compound; case; theory; remark; isotropic component of the boron-11 hyperfine interaction [MHz]; b(¹¹B) (A∥ = a + 2b) [MHz]; nuclear quadrupole coupling constant of ¹¹B [MHz]; N↑ − N↓ in the atom's Voronoi cell [electrons]
h-boron nitride; V_B–C_B center, at the measured lattice, charge 0, spin 1, about Cs symmetry, nucleus: B with 3 N at 1.40 to 1.46 Å, 1.4 Å from the atom with the most spin; PBEsol on HSE06 geometries; not fully relaxed; -2.13; 3.13; 3.23; 0.008